Simulation summary

Ti5WC3 (P3m1) / DFT (LDA) / calculated VBM–CBM gap 0.00 eV
La2Sc3P4As (Imm2), +0.8% isotropic strain within the (010) plane / CHGNet 0.3.0 (machine-learned potential) / average volume per atom 23.2 Å^3/atom
AlSb, under an applied pressure of 2 GPa / PET-OMAD-S (machine-learned potential) / average lattice thermal conductivity at 300 K 43.46 W/(m K) / direction-averaged lattice contribution to the thermal conductivity at 300 K with every element isotopically pure 44.41 W/(m K) [expt.: AlSb (F-43m) at ambient pressure: thermal conductivity 0.6 W/(cm K) (298 K, lattice part)]
HgZn2SSe2 (Cm) / DFT (r2SCAN) / directionally averaged hole effective mass (harmonic mean) 0.247 m0
Ba2Al6BiSb (Amm2) / BLYP (remark: doubtful: it includes the strain energy of another functional's geometry) / ΔEf -0.31 eV atom⁻¹
LaInOSe2 (P4/nmm) / DFT (PBEsol) (remark: without LO-TO splitting) / highest phonon wavenumber at q = 0 (without LO–TO splitting) 454 cm⁻¹
Heusler MnFe2Si, ε_[001] = +0.75%, uniaxial / hybrid DFT (HSE06) (remark: doubtful; without LO-TO splitting) / highest phonon wavenumber at q = 0 (without LO–TO splitting) 437 cm⁻¹
Ca2CuPt3 (R-3m) / DFT (PBEsol) / electronic density of states near the Fermi level (within about 0.4 eV) 0.503 states/eV per atom / Voigt–Reuss–Hill shear modulus 58.15 GPa / aggregate Young's modulus Y (VRH) 152.2 GPa / maximum zone-centre vibrational frequency of the computational cell 248.3 cm⁻¹ / Poisson's ratio (Voigt–Reuss–Hill average) 0.308 / aggregate compressional wave velocity VP 4.290 km s⁻¹
GePTe3 (R-3), -1.5% isotropic strain within the (0001) plane / PET-OMAD-S+D3(BJ) (machine-learned potential) / strain energy 3.082 meV atom⁻¹ / mean in-plane stress σ∥ (positive = tensile) -1.287 GPa
ordered BeGe0.5Si0.5P2 (I-4) / SG4 / electron effective mass 0.31 m0
ScZrP2 (R-3m) / LAK / electronic density of states near the Fermi level (within about 0.2 eV) 0.371 states/eV per atom / ⟨vF⟩ 6.512 10⁵ m/s
LaNbSe4 (P2/c) / hybrid DFT (HSE06) / calculated VBM–CBM gap 1.12 eV
Ag2HgSnS2Se2 (Fmm2) / DFT (LDA) / Voigt–Reuss–Hill shear modulus 15.44 GPa / aggregate Young's modulus Y (VRH) 42.82 GPa / Poisson's ratio (Voigt–Reuss–Hill average) 0.386 / aggregate compressional wave velocity VP 3.630 km s⁻¹ / transverse sound velocity vt of the polycrystalline aggregate 1.563 km s⁻¹ / Debye characteristic temperature from elastic data 180.2 K
LaLu3S4TeSe (P1) / DFT (PBEsol) / average volume per atom 27.8 Å^3/atom
Ta3Nb3Cd3Ag (Amm2) / DFT (PBEsol) / aggregate compressional wave velocity VP 4.264 km s⁻¹ / transverse sound velocity vt of the polycrystalline aggregate 2.208 km s⁻¹ / Debye characteristic temperature from elastic data 279.4 K
Sn4HgPbS2Te4 (Cm) / N12 / ΔEf -0.24 eV atom⁻¹